Calculated properties

Pb2AlTaO6 (R-3, rhombohedral), Ge dopant on an Al site (Ge_Al), 1 in 4
functional: DD-r2SCANH
remark: doubtful
net magnetic moment of the simulation cell (spin only): 0.250 Bohr magnetons
highest spin moment of any atom: 0.022 Bohr magnetons

rhombohedral cadmium metastannate, Bi dopant on a Sn site (Bi_Sn), 1 in 8
functional: LMBJ
net magnetic moment of the simulation cell (spin only): 1 Bohr magnetons
highest spin moment of any atom: 0.179 Bohr magnetons

Ga3AlSb4 (C2221, orthorhombic), neutral Ga-on-Sb antisite (Ga_Sb) (next to 2 Al and 2 Ga), 32-atom cell
functional: PBEsol
remark: doubtful: the moment doesn't fit the electron count, so bands are partly filled on this k-mesh
net magnetic moment of the simulation cell (spin only): 0.550 Bohr magnetons
highest spin moment of any atom: 0.049 Bohr magnetons

WMoS3Se (Imm2), Bi substituting for Mo (site 1 of 2), 1 in 4
functional: r2SCAN+D3(BJ)
remark: doubtful
net magnetic moment of the simulation cell (spin only): 0.242 Bohr magnetons
highest spin moment of any atom: 0.126 Bohr magnetons

LaCrF6 (Fm-3m), Cl substituting for F, 1 in 24
functional: MGGAC
net magnetic moment of the simulation cell (spin only): 12 Bohr magnetons
highest spin moment of any atom: 2.856 Bohr magnetons

Cd2Zn2Se3Te (R3m, rhombohedral), Cu dopant on a Cd site (Cu_Cd) (site 1 of 2), 1 in 8
functional: HSE06
remark: doubtful
net magnetic moment of the simulation cell (spin only): 0.000 Bohr magnetons
highest spin moment of any atom: 0.133 Bohr magnetons

WAlO4 (C2/m), Ir substituting for W, 1 in 6
functional: LDA
net magnetic moment of the simulation cell (spin only): 1 Bohr magnetons
highest spin moment of any atom: 0.480 Bohr magnetons

CaIrO3-type NaCoF3, O dopant on a F site (O_F) (site 1 of 2), 1 in 18
functional: r2SCAN+rVV10
net magnetic moment of the simulation cell (spin only): 19 Bohr magnetons
highest spin moment of any atom: 2.804 Bohr magnetons

In5GaP5As (Pmm2), neutral In vacancy (site 3 of 5), 24-atom cell
functional: HSE06
remark: doubtful
net magnetic moment of the simulation cell (spin only): 0.250 Bohr magnetons
highest spin moment of any atom: 0.032 Bohr magnetons

In4GaAl3N8 (Pm, monoclinic), neutral In vacancy (V_In) (site 3 of 4), 32-atom cell
functional: PBEsol
net magnetic moment of the simulation cell (spin only): 3 Bohr magnetons
highest spin moment of any atom: 0.522 Bohr magnetons

wurtzite-derived Mg2PN3, Au dopant on a P site (Au_P), 1 in 6
functional: PBEsol+SOC
net magnetic moment of the simulation cell (spin only): 1.921 Bohr magnetons
highest spin moment of any atom: 0.432 Bohr magnetons
largest orbital moment magnitude on any atom: 0.128 Bohr magnetons

hexagonal gallium(II) sulfide, vanadium dopant on a S site, 1 in 16
functional: r2SCAN+rVV10
remark: doubtful: the moment doesn't fit the electron count, so bands are partly filled on this k-mesh
net magnetic moment of the simulation cell (spin only): 4.625 Bohr magnetons
highest spin moment of any atom: 3.177 Bohr magnetons

Sr2In4O7N (Pma2, orthorhombic), middle pair
functional: r2SCAN
net magnetic moment of the simulation cell (spin only): 2 Bohr magnetons
highest spin moment of any atom: 0.736 Bohr magnetons

Cu2NiAsS4 (I-42m), Co substituting for Ni, 1 in 4
functional: HSE06
net magnetic moment of the simulation cell (spin only): 5.373 Bohr magnetons
highest spin moment of any atom: 2.200 Bohr magnetons

In3Ga3Al2P8 (Pm, monoclinic), neutral P vacancy (V_P) (site 5 of 8), 32-atom cell
functional: r2SCAN+D3(BJ)-ATM
remark: doubtful: the moment doesn't fit the electron count, so bands are partly filled on this k-mesh
net magnetic moment of the simulation cell (spin only): 0.889 Bohr magnetons
highest spin moment of any atom: 0.083 Bohr magnetons

chalcopyrite AgGaSe2 (I-42d), Mo substituting for Ga, 1 in 10
functional: vdW-DF2
remark: doubtful: the moment doesn't fit the electron count, so bands are partly filled on this k-mesh
net magnetic moment of the simulation cell (spin only): 1.25 Bohr magnetons
highest spin moment of any atom: 0.944 Bohr magnetons

Mg2C3 (magnesium sesquicarbide) (C2/m, monoclinic), Ag dopant on a Mg site (Ag_Mg), 1 in 24
functional: LDA
remark: doubtful
net magnetic moment of the simulation cell (spin only): 0.003 Bohr magnetons
highest spin moment of any atom: 0.000 Bohr magnetons

LiAgCl2 (P-4m2), S substituting for Cl, 1 in 16
functional: r2SCAN+D4
net magnetic moment of the simulation cell (spin only): 1 Bohr magnetons
highest spin moment of any atom: 0.414 Bohr magnetons

Li5NBr2 (Immm), Te substituting for Br, 1 in 8
functional: r2SCAN+D3(BJ)
net magnetic moment of the simulation cell (spin only): 1 Bohr magnetons
highest spin moment of any atom: 0.206 Bohr magnetons

HgGaAlS3Se (P1, triclinic), neutral Ga vacancy (V_Ga), 35-atom cell
functional: r2SCAN
net magnetic moment of the simulation cell (spin only): 1 Bohr magnetons
highest spin moment of any atom: 0.398 Bohr magnetons

monoclinic sodium hexafluoroferrate(III), neutral F vacancy (V_F) (site 1 of 3), 40-atom cell
functional: PBEsol
net magnetic moment of the simulation cell (spin only): 19 Bohr magnetons
highest spin moment of any atom: 3.963 Bohr magnetons

CdZn3S3Se (P3m1, trigonal), neutral Zn vacancy (V_Zn) (site 5 of 6), 48-atom cell
functional: r2SCAN+D3(BJ)
remark: doubtful: the moment doesn't fit the electron count, so bands are partly filled on this k-mesh
net magnetic moment of the simulation cell (spin only): 0.970 Bohr magnetons
highest spin moment of any atom: 0.290 Bohr magnetons

BaRhO6I (P312), neutral Rh interstitial, 27-atom cell
functional: PBEsol
net magnetic moment of the simulation cell (spin only): 1 Bohr magnetons
highest spin moment of any atom: 0.306 Bohr magnetons

Sr2CaSbBr3 (P4/mmm, tetragonal), neutral Ca vacancy (V_Ca), 28-atom cell
functional: PBEsol
remark: doubtful: the moment doesn't fit the electron count, so bands are partly filled on this k-mesh
net magnetic moment of the simulation cell (spin only): 1.176 Bohr magnetons
highest spin moment of any atom: 0.238 Bohr magnetons

MgPbSnSe3 (P3m1, trigonal), neutral Pb-on-Se antisite (Pb_Se) (next to 3 Mg and 3 Sn), 54-atom cell
functional: PBEsol
remark: doubtful: the moment doesn't fit the electron count, so bands are partly filled on this k-mesh
net magnetic moment of the simulation cell (spin only): 0.994 Bohr magnetons
highest spin moment of any atom: 0.165 Bohr magnetons

BiTeO4 (P1), Pb substituting for Bi (site 3 of 3), 1 in 8
functional: r2SCAN
remark: doubtful
net magnetic moment of the simulation cell (spin only): 1 Bohr magnetons

orthorhombic barium disilicide, Au dopant on a Si site (Au_Si) (site 1 of 3), 1 in 32
functional: PBEsol
remark: doubtful
net magnetic moment of the simulation cell (spin only): 0.496 Bohr magnetons
highest spin moment of any atom: 0.040 Bohr magnetons

Sr2RuFeO6 (C2/m), neutral Ru vacancy, 40-atom cell
functional: GAM
net magnetic moment of the simulation cell (spin only): 23.9 Bohr magnetons
highest spin moment of any atom: 3.248 Bohr magnetons

WCl4 (tungsten tetrachloride) (C2/m, monoclinic), neutral Cl interstitial (Cl_i), 40-atom cell
functional: MS-B86bl
net magnetic moment of the simulation cell (spin only): 1 Bohr magnetons
highest spin moment of any atom: 0.307 Bohr magnetons

K2Cu2GeS4 (P2/c, monoclinic), Al dopant on a Ge site (Al_Ge), 1 in 4
functional: WC
net magnetic moment of the simulation cell (spin only): 1 Bohr magnetons
highest spin moment of any atom: 0.081 Bohr magnetons

KCuTe (P63/mmc, hexagonal), Zn dopant on a Cu site (Zn_Cu), 1 in 8
functional: PBEsol
remark: doubtful
net magnetic moment of the simulation cell (spin only): 0.334 Bohr magnetons
highest spin moment of any atom: 0.048 Bohr magnetons

MnBi2S4 (P-1), Al substituting for Mn (site 2 of 2), 1 in 4
functional: Hartree-Fock
remark: not the ground state
net magnetic moment of the simulation cell (spin only): 14 Bohr magnetons
highest spin moment of any atom: 4.720 Bohr magnetons